{"formula": "La₂NiPt₃P₄", "sg": "P4̄m2, tetragonal", "xc": "r²SCAN", "ρλ product along the least favorable axis [×10⁻¹⁶ Ω m²]": 48.5}
{"formula": "Pd₃AgAu₄", "sg": "I4/mmm, tetragonal", "xc": "r²SCAN", "ρλ product along the least favorable axis [×10⁻¹⁶ Ω m²]": 19.0}